Relaxed structures from a DFT study of a Si vacancy near the interface of pseudomorphic Si0.5Ge0.5 on Si(001)

They can include metastable forms and reference structures, such as a clean host or a free molecule. Learned potentials proposed many of the starting structures, and made any amorphous part.

A periodic cell (Ge60Si179), relaxed in r2SCAN:
239
Lattice="12.174 0 0 0 12.174 0 0 0 33.1968" pbc="T T T"
Si 6.671 4.252 0.649
Ge 7.909 0.59 0.671
Si 11.591 1.813 0.663
Si 3.045 3.014 0.72
Ge 10.343 5.467 0.652
Ge 1.834 6.665 0.708
Si 5.468 7.957 0.673
Ge 9.12 9.164 0.677
Ge 0.628 10.308 0.691
Si 4.266 11.565 0.713
Ge 6.074 6.098 2.037
Ge 0.024 0.017 2.104
Si 3.654 1.2 2.104
Ge 7.252 2.446 2.095
Ge 10.996 3.624 2.089
Si 2.415 4.81 2.104
Ge 9.787 7.317 2.112
Si 1.228 8.492 2.116
Si 4.893 9.755 2.085
Si 8.48 10.957 2.111
Si 1.863 0.608 3.51
Si 5.447 1.786 3.51
Ge 9.127 3.036 3.512
Si 0.625 4.252 3.514
Ge 4.231 5.469 3.493
Ge 7.899 6.723 3.512
Si 11.634 7.875 3.511
Ge 3.058 9.143 3.503
Si 6.683 10.357 3.501
Ge 10.316 11.551 3.5
Ge 1.224 2.422 4.94
Ge 4.864 3.614 4.939
Si 0.023 6.06 4.885
Si 3.648 7.299 4.897
Si 7.285 8.556 4.888
Ge 10.991 9.695 4.902
Si 2.467 10.998 4.902
Si 6.082 12.166 4.895
Ge 9.724 1.206 4.985
Ge 8.497 4.869 4.956
Si 7.85 0.611 6.326
Ge 10.393 5.472 6.346
Ge 1.844 6.655 6.31
Ge 5.475 7.898 6.288
Ge 9.12 9.083 6.321
Ge 0.644 10.412 6.332
Si 4.268 11.591 6.277
Si 11.575 1.81 6.372
Si 3.038 3.05 6.362
Si 6.688 4.216 6.352
Ge 3.659 1.21 7.746
Si 7.264 2.409 7.719
Si 10.99 3.62 7.727
Si 2.464 4.844 7.749
Ge 1.204 8.518 7.738
Ge 4.855 9.772 7.702
Ge 8.55 10.982 7.724
Si 0.007 0.032 7.785
Ge 6.085 6.048 7.755
Si 9.719 7.273 7.76
Ge 9.129 3.01 9.086
Si 7.923 6.688 9.134
Si 10.38 11.544 9.146
Si 1.821 0.615 9.163
Si 5.487 1.858 9.152
Ge 0.629 4.234 9.16
Si 4.248 5.436 9.155
Ge 11.527 7.899 9.184
Ge 3.037 9.147 9.181
Ge 6.702 10.362 9.156
Si 4.837 3.633 10.545
Ge 8.513 4.861 10.53
Si 2.407 10.993 10.542
Ge 6.112 0.056 10.586
Ge 9.737 1.177 10.562
Si 1.266 2.41 10.577
Si 0.035 6.072 10.567
Ge 3.665 7.258 10.585
Ge 7.319 8.495 10.577
Si 10.918 9.749 10.562
Ge 0.59 10.362 11.944
Si 7.937 0.613 12.027
Ge 11.606 1.801 11.98
Si 3.053 3.041 11.967
Ge 6.667 4.207 11.974
Ge 10.372 5.488 11.955
Si 1.825 6.632 11.971
Si 5.495 7.875 11.978
Si 9.131 9.184 11.977
Ge 4.218 11.596 11.963
Ge 1.222 8.479 13.345
Si 3.646 1.251 13.368
Si 7.326 2.408 13.408
Ge 10.961 3.651 13.42
Si 2.437 4.843 13.371
Ge 6.062 6.07 13.426
Ge 9.695 7.337 13.38
Ge 4.889 9.717 13.351
Si 8.57 10.982 13.387
Si 12.165 12.148 13.4
Ge 1.83 0.61 14.766
Ge 5.467 1.81 14.81
Si 9.105 3.059 14.796
Si 0.64 4.271 14.772
Si 4.214 5.444 14.807
Si 7.911 6.659 14.81
Ge 11.55 7.943 14.815
Ge 3.064 9.067 14.803
Ge 6.734 10.369 14.787
Si 10.375 11.565 14.792
Ge 9.75 1.238 16.198
Ge 1.225 2.468 16.209
Si 4.857 3.665 16.201
Si 8.525 4.86 16.189
Ge 0.022 6.067 16.209
Si 3.65 7.24 16.212
Ge 7.312 8.486 16.215
Si 10.958 9.778 16.211
Ge 2.442 10.935 16.218
Si 6.065 12.144 16.232
Si 7.892 0.594 17.561
Si 11.581 1.881 17.636
Si 3.07 3.053 17.606
Si 6.692 4.261 17.551
Si 10.339 5.459 17.584
Si 1.85 6.69 17.615
Si 5.446 7.876 17.591
Si 9.161 9.135 17.585
Si 0.594 10.343 17.605
Si 4.267 11.507 17.636
Si 12.17 0.014 18.941
Si 3.666 1.201 18.938
Si 7.324 2.434 18.905
Si 6.09 6.071 18.942
Si 9.753 7.295 18.934
Si 8.495 10.95 18.922
Si 11.006 3.726 19.03
Si 2.45 4.873 18.99
Si 1.213 8.507 18.976
Si 4.812 9.64 19.023
Si 1.83 0.606 20.294
Si 5.517 1.789 20.269
Si 9.139 3.059 20.291
Si 4.288 5.442 20.337
Si 7.919 6.691 20.276
Si 11.554 7.923 20.329
Si 6.68 10.307 20.291
Si 10.312 11.598 20.27
Si 0.662 4.419 20.461
Si 2.988 8.965 20.462
Si 9.734 1.233 21.646
Si 4.929 3.596 21.629
Si 8.543 4.884 21.638
Si 7.288 8.492 21.641
Si 10.902 9.777 21.614
Si 6.09 12.144 21.638
Si 1.242 2.46 21.655
Si 2.41 10.924 21.657
Si 0.102 6.345 21.922
Si 3.563 7.033 21.916
Si 7.912 0.598 22.996
Si 11.575 1.836 22.989
Si 3.095 3.05 22.985
Si 6.729 4.256 23.004
Si 10.358 5.52 23.011
Si 5.474 7.858 23.015
Si 9.106 9.121 23.001
Si 0.555 10.332 22.982
Si 4.253 11.547 22.988
Si 2.595 5.08 24.067
Si 1.057 8.306 24.071
Si 3.669 1.21 24.347
Si 10.992 3.682 24.336
Si 4.837 9.699 24.333
Si 12.154 12.172 24.348
Si 7.333 2.429 24.354
Si 6.134 6.072 24.382
Si 9.696 7.305 24.38
Si 8.498 10.945 24.354
Si 0.724 4.39 25.529
Si 2.929 8.996 25.525
Si 1.825 0.606 25.68
Si 5.497 1.815 25.702
Si 9.166 3.049 25.704
Si 4.277 5.466 25.668
Si 11.55 7.914 25.671
Si 6.664 10.324 25.702
Si 10.329 11.565 25.706
Si 7.916 6.688 25.752
Si 1.256 2.51 26.961
Si 4.875 3.64 27.044
Si 0.02 6.091 27.015
Si 3.63 7.291 27.006
Si 10.952 9.739 27.049
Si 2.399 10.877 26.957
Si 9.745 1.222 27.066
Si 8.539 4.855 27.08
Si 7.288 8.518 27.078
Si 6.083 12.155 27.058
Si 7.91 0.602 28.418
Si 11.605 1.865 28.364
Si 3.046 3.045 28.395
Si 6.697 4.25 28.418
Si 10.379 5.468 28.407
Si 1.828 6.694 28.4
Si 5.445 7.902 28.398
Si 9.127 9.125 28.418
Si 0.613 10.342 28.392
Si 4.226 11.516 28.358
Si 0.031 0.022 29.736
Si 3.633 1.187 29.733
Si 7.294 2.42 29.783
Si 10.974 3.647 29.773
Si 2.44 4.869 29.767
Si 6.07 6.078 29.765
Si 9.743 7.293 29.768
Si 1.22 8.523 29.765
Si 4.856 9.726 29.758
Si 8.526 10.956 29.78
Si 1.838 0.599 31.14
Si 5.451 1.804 31.123
Si 9.136 3.031 31.127
Si 0.627 4.249 31.137
Si 4.257 5.47 31.147
Si 7.9 6.688 31.123
Si 11.567 7.914 31.123
Si 3.045 9.126 31.137
Si 6.681 10.341 31.122
Si 10.373 11.582 31.106
Si 9.772 1.217 32.494
Si 1.24 2.427 32.513
Si 4.84 3.629 32.508
Si 8.486 4.849 32.478
Si 0.009 6.086 32.47
Si 3.668 7.31 32.504
Si 7.281 8.516 32.486
Si 10.965 9.752 32.468
Si 2.471 10.952 32.509
Si 6.053 12.155 32.49

A periodic cell (Ge60Si179), relaxed in r2SCAN:
239
Lattice="12.174 0 0 0 12.174 0 0 0 33.1968" pbc="T T T"
Si 6.664 4.258 0.641
Ge 7.916 0.606 0.66
Si 11.593 1.821 0.662
Si 3.038 3.023 0.717
Ge 10.342 5.476 0.656
Ge 1.83 6.673 0.71
Si 5.463 7.963 0.672
Ge 9.115 9.166 0.685
Ge 0.627 10.312 0.694
Si 4.266 11.571 0.714
Ge 6.069 6.103 2.034
Ge 0.025 0.025 2.104
Si 3.65 1.208 2.101
Ge 7.248 2.454 2.09
Ge 10.995 3.631 2.089
Si 2.411 4.817 2.104
Ge 9.782 7.321 2.119
Si 1.226 8.499 2.12
Si 4.892 9.761 2.086
Si 8.482 10.971 2.107
Si 1.862 0.617 3.51
Si 5.445 1.794 3.506
Ge 9.123 3.044 3.51
Si 0.622 4.26 3.515
Ge 4.228 5.476 3.492
Ge 7.893 6.727 3.513
Si 11.631 7.882 3.513
Ge 3.057 9.15 3.504
Si 6.683 10.368 3.497
Ge 10.316 11.56 3.499
Si 6.079 0 4.894
Ge 1.221 2.43 4.94
Ge 4.862 3.62 4.937
Si 0.02 6.067 4.886
Si 3.646 7.306 4.897
Si 7.284 8.565 4.885
Ge 10.989 9.704 4.902
Si 2.465 11.006 4.902
Ge 9.721 1.215 4.984
Ge 8.494 4.875 4.957
Si 7.847 0.618 6.326
Ge 10.389 5.479 6.346
Ge 1.842 6.663 6.31
Ge 5.473 7.907 6.286
Ge 9.117 9.091 6.319
Ge 0.642 10.42 6.332
Si 4.266 11.599 6.277
Si 11.572 1.818 6.372
Si 3.036 3.058 6.362
Si 6.684 4.223 6.351
Ge 3.657 1.218 7.745
Si 7.261 2.417 7.718
Si 10.988 3.628 7.727
Si 2.462 4.853 7.749
Ge 1.202 8.526 7.738
Ge 4.852 9.78 7.702
Ge 8.546 10.988 7.724
Si 0.005 0.04 7.785
Ge 6.083 6.056 7.754
Si 9.717 7.282 7.758
Ge 9.126 3.018 9.084
Si 7.921 6.697 9.131
Si 10.377 11.55 9.144
Si 1.819 0.622 9.163
Si 5.484 1.866 9.151
Ge 0.627 4.242 9.16
Si 4.247 5.446 9.155
Ge 11.525 7.906 9.184
Ge 3.035 9.154 9.182
Ge 6.698 10.369 9.157
Si 4.836 3.643 10.544
Ge 8.514 4.873 10.527
Si 2.404 11.001 10.543
Ge 6.108 0.064 10.584
Ge 9.735 1.185 10.558
Si 1.265 2.419 10.577
Si 0.034 6.079 10.568
Ge 3.662 7.265 10.587
Ge 7.313 8.5 10.578
Si 10.914 9.756 10.561
Ge 0.586 10.369 11.944
Si 7.934 0.622 12.022
Ge 11.602 1.81 11.977
Si 3.053 3.049 11.967
Ge 6.669 4.222 11.969
Ge 10.371 5.495 11.956
Si 1.822 6.638 11.974
Si 5.49 7.88 11.984
Si 9.126 9.19 11.974
Ge 4.216 11.603 11.963
Ge 1.218 8.487 13.347
Si 3.647 1.259 13.367
Si 7.333 2.425 13.398
Ge 10.96 3.657 13.421
Si 2.435 4.848 13.374
Ge 6.056 6.073 13.434
Ge 9.691 7.344 13.379
Ge 4.889 9.727 13.355
Si 8.562 10.989 13.38
Si 12.158 12.158 13.397
Ge 1.825 0.619 14.758
Ge 5.478 1.831 14.796
Si 9.106 3.066 14.798
Si 0.64 4.274 14.775
Si 4.208 5.442 14.819
Si 7.907 6.667 14.812
Ge 11.544 7.951 14.815
Ge 3.062 9.077 14.805
Ge 6.735 10.379 14.791
Si 10.364 11.571 14.783
Si 6.081 0.004 16.218
Ge 9.743 1.237 16.198
Ge 1.22 2.468 16.214
Si 4.849 3.656 16.215
Si 8.52 4.867 16.19
Ge 0.018 6.072 16.206
Si 3.651 7.25 16.213
Ge 7.316 8.496 16.221
Si 10.949 9.79 16.205
Ge 2.437 10.951 16.213
Si 7.897 0.604 17.581
Si 11.575 1.858 17.633
Si 3.059 3.032 17.628
Si 6.686 4.269 17.552
Si 10.336 5.461 17.581
Si 1.847 6.699 17.608
Si 5.445 7.896 17.591
Si 9.167 9.139 17.596
Si 0.583 10.354 17.595
Si 4.275 11.569 17.597
Si 7.297 2.443 18.923
Si 6.089 6.082 18.941
Si 9.779 7.299 18.944
Si 8.518 10.956 18.944
Si 12.169 0.004 18.966
Si 3.629 1.178 18.996
Si 10.978 3.696 19.001
Si 2.445 4.874 18.972
Si 1.213 8.527 18.957
Si 4.838 9.734 18.951
Si 5.479 1.821 20.298
Si 9.123 3.054 20.296
Si 4.272 5.472 20.321
Si 7.934 6.694 20.272
Si 11.588 7.912 20.346
Si 3.019 9.13 20.344
Si 6.679 10.344 20.28
Si 10.339 11.575 20.314
Si 1.791 0.536 20.392
Si 0.644 4.338 20.393
Si 7.306 8.518 21.608
Si 6.056 12.158 21.65
Si 9.714 1.225 21.656
Si 1.216 2.436 21.673
Si 4.89 3.647 21.662
Si 8.553 4.888 21.653
Si 3.669 7.304 21.686
Si 10.937 9.741 21.683
Si 0.12 6.216 21.832
Si 2.319 10.83 21.829
Si 7.885 0.603 23.006
Si 11.545 1.831 23.007
Si 3.058 3.042 23.009
Si 6.724 4.266 23.008
Si 10.382 5.514 23.02
Si 5.524 7.904 22.977
Si 9.086 9.139 22.979
Si 4.227 11.532 23.019
Si 1.99 6.912 23.289
Si 0.443 10.137 23.285
Si 9.746 7.353 24.344
Si 4.862 9.691 24.34
Si 3.64 1.204 24.365
Si 7.305 2.434 24.364
Si 10.966 3.669 24.367
Si 2.487 4.883 24.372
Si 6.114 6.088 24.36
Si 8.492 10.955 24.358
Si 12.117 12.165 24.372
Si 11.654 8.184 25.445
Si 2.948 8.863 25.433
Si 1.799 0.581 25.698
Si 5.478 1.805 25.712
Si 9.131 3.063 25.716
Si 0.632 4.297 25.7
Si 4.315 5.429 25.738
Si 7.934 6.713 25.719
Si 6.673 10.327 25.717
Si 10.29 11.614 25.739
Si 0.052 6.256 26.898
Si 2.381 10.793 26.887
Si 3.665 7.279 27.024
Si 10.936 9.769 27.034
Si 9.707 1.253 27.095
Si 1.218 2.44 27.057
Si 4.903 3.615 27.09
Si 8.538 4.891 27.069
Si 7.303 8.52 27.074
Si 6.067 12.149 27.064
Si 10.405 5.56 28.336
Si 4.199 11.483 28.328
Si 7.883 0.609 28.436
Si 11.568 1.841 28.421
Si 3.045 3.033 28.42
Si 6.719 4.255 28.44
Si 1.828 6.713 28.381
Si 5.471 7.906 28.408
Si 9.127 9.135 28.418
Si 0.609 10.342 28.374
Si 3.627 1.163 29.729
Si 10.982 3.706 29.735
Si 0.021 0 29.757
Si 7.298 2.428 29.804
Si 2.429 4.879 29.757
Si 6.075 6.082 29.776
Si 9.742 7.312 29.768
Si 1.217 8.532 29.759
Si 4.854 9.727 29.755
Si 8.521 10.962 29.782
Si 1.834 0.598 31.145
Si 5.444 1.802 31.123
Si 9.152 3.063 31.114
Si 0.622 4.264 31.131
Si 4.248 5.481 31.141
Si 7.904 6.698 31.129
Si 11.568 7.923 31.124
Si 3.04 9.13 31.134
Si 6.677 10.347 31.123
Si 10.367 11.572 31.119
Si 9.783 1.235 32.48
Si 1.236 2.435 32.505
Si 4.829 3.634 32.499
Si 8.487 4.859 32.482
Si 0.007 6.096 32.471
Si 3.663 7.317 32.504
Si 7.277 8.524 32.488
Si 10.959 9.749 32.48
Si 2.47 10.954 32.512
Si 6.054 12.161 32.493

A periodic cell (Ge60Si179, charge +1, net moment 1 μB), relaxed in r2SCAN:
239
Lattice="12.174 0 0 0 12.174 0 0 0 33.1968" pbc="T T T"
Ge 7.915 0.582 0.69
Si 11.594 1.803 0.676
Si 3.048 3.007 0.729
Si 6.677 4.248 0.668
Ge 10.348 5.458 0.669
Ge 1.837 6.657 0.718
Si 5.47 7.951 0.688
Ge 9.121 9.149 0.702
Ge 0.633 10.298 0.703
Si 4.275 11.557 0.723
Ge 0.028 0.008 2.113
Si 3.658 1.194 2.11
Ge 7.254 2.44 2.107
Ge 10.999 3.615 2.099
Si 2.417 4.803 2.111
Ge 6.077 6.094 2.051
Ge 9.787 7.305 2.13
Si 1.231 8.484 2.126
Si 4.896 9.749 2.096
Si 8.484 10.95 2.126
Si 1.867 0.604 3.514
Si 5.448 1.782 3.517
Ge 9.129 3.032 3.52
Si 0.628 4.248 3.519
Ge 4.232 5.466 3.499
Ge 7.9 6.718 3.524
Si 11.637 7.87 3.518
Ge 3.06 9.139 3.509
Si 6.684 10.353 3.51
Ge 10.321 11.547 3.508
Ge 1.225 2.419 4.941
Ge 4.864 3.611 4.941
Si 0.025 6.056 4.888
Si 3.649 7.297 4.901
Si 7.287 8.553 4.894
Ge 10.994 9.692 4.906
Si 2.468 10.995 4.904
Si 6.082 12.164 4.899
Ge 9.726 1.203 4.989
Ge 8.498 4.864 4.962
Si 7.851 0.611 6.326
Ge 10.394 5.471 6.345
Ge 1.844 6.655 6.311
Ge 5.475 7.898 6.288
Ge 9.122 9.084 6.32
Ge 0.645 10.412 6.332
Si 4.267 11.592 6.278
Si 11.576 1.809 6.372
Si 3.037 3.05 6.362
Si 6.686 4.215 6.351
Ge 3.656 1.212 7.743
Si 7.262 2.41 7.715
Si 10.99 3.621 7.723
Si 2.463 4.846 7.745
Ge 1.204 8.519 7.735
Ge 4.853 9.773 7.698
Ge 8.55 10.983 7.72
Si 0.008 0.033 7.781
Ge 6.083 6.048 7.75
Si 9.72 7.274 7.755
Si 5.483 1.862 9.143
Ge 9.127 3.013 9.076
Si 4.246 5.442 9.148
Si 7.922 6.692 9.121
Ge 6.7 10.367 9.146
Si 10.38 11.546 9.138
Si 1.819 0.619 9.159
Ge 0.627 4.237 9.154
Ge 11.527 7.901 9.177
Ge 3.036 9.152 9.176
Ge 9.735 1.181 10.548
Si 4.833 3.64 10.534
Ge 8.513 4.868 10.514
Si 2.405 10.998 10.534
Ge 6.108 0.061 10.572
Si 1.261 2.416 10.569
Si 0.034 6.076 10.558
Ge 3.662 7.264 10.576
Ge 7.316 8.499 10.562
Si 10.916 9.753 10.551
Ge 10.368 5.492 11.94
Ge 0.585 10.369 11.932
Ge 4.216 11.606 11.95
Si 7.933 0.621 12.007
Ge 11.598 1.809 11.968
Si 3.05 3.05 11.954
Ge 6.667 4.22 11.953
Si 1.822 6.639 11.96
Si 5.493 7.885 11.962
Si 9.125 9.187 11.959
Si 3.646 1.262 13.35
Ge 1.218 8.488 13.331
Ge 4.888 9.728 13.334
Si 7.329 2.424 13.379
Ge 10.95 3.659 13.409
Si 2.432 4.851 13.358
Ge 6.059 6.08 13.405
Ge 9.691 7.342 13.36
Si 8.559 10.987 13.36
Si 12.156 12.158 13.383
Ge 1.825 0.623 14.738
Ge 5.478 1.832 14.776
Si 9.093 3.071 14.785
Si 0.633 4.278 14.753
Si 4.215 5.455 14.786
Si 7.907 6.667 14.79
Ge 11.54 7.953 14.794
Ge 3.062 9.081 14.784
Ge 6.731 10.381 14.77
Si 10.355 11.571 14.761
Si 6.078 0.003 16.197
Ge 9.728 1.236 16.17
Ge 1.218 2.474 16.186
Si 4.862 3.677 16.172
Si 8.504 4.875 16.18
Ge 0.009 6.076 16.184
Si 3.65 7.253 16.187
Ge 7.315 8.494 16.194
Si 10.939 9.791 16.179
Ge 2.44 10.956 16.189
Si 7.885 0.609 17.562
Si 11.565 1.858 17.589
Si 3.077 3.059 17.563
Si 6.673 4.279 17.555
Si 10.326 5.467 17.563
Si 1.843 6.703 17.577
Si 5.445 7.892 17.57
Si 9.155 9.146 17.573
Si 0.575 10.37 17.555
Si 4.275 11.566 17.579
Si 12.164 0.018 18.923
Si 3.663 1.23 18.92
Si 7.3 2.451 18.911
Si 2.445 4.873 18.928
Si 9.744 7.301 18.921
Si 1.198 8.541 18.901
Si 4.857 9.72 18.93
Si 8.505 10.961 18.92
Si 10.958 3.686 18.959
Si 6.06 6.097 18.954
Si 1.825 0.63 20.267
Si 5.486 1.837 20.283
Si 9.131 3.051 20.287
Si 0.646 4.309 20.331
Si 4.212 5.488 20.347
Si 7.911 6.699 20.286
Si 11.581 7.918 20.296
Si 2.996 9.133 20.297
Si 6.679 10.337 20.284
Si 10.33 11.58 20.274
Si 6.083 0.001 21.637
Si 9.733 1.222 21.643
Si 1.229 2.446 21.645
Si 8.561 4.886 21.639
Si 7.26 8.507 21.64
Si 10.922 9.747 21.622
Si 2.42 10.981 21.63
Si 4.888 3.655 21.657
Si 0.101 6.171 21.695
Si 3.528 7.316 21.693
Si 7.912 0.599 22.999
Si 11.573 1.817 22.992
Si 3.058 3.04 23.007
Si 6.729 4.264 23.007
Si 10.422 5.493 23.01
Si 5.41 7.884 23.016
Si 9.105 9.113 22.998
Si 0.596 10.328 22.971
Si 4.257 11.557 22.992
Si 1.239 8.453 24.218
Si 2.449 4.862 24.342
Si 3.661 1.205 24.358
Si 7.314 2.426 24.359
Si 10.974 3.642 24.359
Si 6.085 6.073 24.363
Si 9.737 7.293 24.356
Si 4.872 9.735 24.354
Si 8.519 10.945 24.355
Si 0 12.161 24.355
Si 1.832 0.59 25.703
Si 5.487 1.814 25.714
Si 9.144 3.029 25.714
Si 0.631 4.253 25.701
Si 4.259 5.456 25.711
Si 7.916 6.679 25.719
Si 11.611 7.867 25.654
Si 3.032 9.065 25.65
Si 6.699 10.332 25.716
Si 10.353 11.544 25.709
Si 10.988 9.711 27.041
Si 2.424 10.915 27.033
Si 9.748 1.2 27.075
Si 1.229 2.421 27.068
Si 4.877 3.632 27.076
Si 8.528 4.851 27.076
Si 0.014 6.07 27.065
Si 3.651 7.282 27.06
Si 7.308 8.505 27.073
Si 6.091 12.158 27.07
Si 7.917 0.589 28.431
Si 11.579 1.808 28.43
Si 3.052 3.026 28.431
Si 6.704 4.237 28.439
Si 10.358 5.462 28.429
Si 1.834 6.681 28.433
Si 5.478 7.889 28.423
Si 9.15 9.103 28.414
Si 0.621 10.324 28.419
Si 4.258 11.528 28.405
Si 3.65 1.186 29.777
Si 7.307 2.408 29.8
Si 10.968 3.634 29.792
Si 2.445 4.855 29.793
Si 6.084 6.064 29.789
Si 9.741 7.285 29.791
Si 1.226 8.51 29.792
Si 4.873 9.715 29.777
Si 8.538 10.938 29.783
Si 0.02 12.156 29.787
Si 7.905 6.68 31.15
Si 11.569 7.902 31.143
Si 6.697 10.329 31.137
Si 10.365 11.553 31.14
Si 1.843 0.584 31.162
Si 5.469 1.801 31.152
Si 9.139 3.021 31.151
Si 0.626 4.237 31.152
Si 4.266 5.461 31.165
Si 3.056 9.116 31.152
Si 9.774 1.204 32.513
Si 1.242 2.416 32.526
Si 4.849 3.625 32.528
Si 8.492 4.84 32.499
Si 0.011 6.074 32.485
Si 3.674 7.301 32.519
Si 7.285 8.507 32.507
Si 10.962 9.73 32.496
Si 2.479 10.94 32.526
Si 6.066 12.145 32.505
